DFT results

crystal & case & method & remark & C_Q (e²qQ/h) of ⁶⁷Zn [MHz] \\
\hline
a-InGaZnO$_{4}$ obtained at a quenching rate of 270 K ps⁻¹ & Zn atom (bonded to 4 O at 1.93 to 2.18 Å), undefected host, quenched structure no. 4 & LAK on r2SCAN geometries & such values missed their lab check; a learned potential made the glass & 26.6 \\